DFT results

formula; space group; system; functional; remark; ¹⁷O hyperfine coupling (A_xx + A_yy + A_zz)/3 [MHz]; anisotropic ¹⁷O hyperfine coupling constant b (A∥ = a + 2b) [MHz]; nuclear quadrupole coupling constant of ¹⁷O [MHz]; atomic spin population (Voronoi partitioning) [electrons]
alpha-quartz SiO2; P3_221; pair made of an Al substitutional on Si and interstitial Na (Al_Si–Na_i), charge -1, spin 1/2, about C1 symmetry, nucleus: O with 2 Si at 1.59 to 1.78 Å and 1 Na at 2.39 Å, 1.78 Å from the atom with the most spin; PBEsol on HSE06 geometries; this charge is never the stable one; -123; -15.7; -3.71; 0.125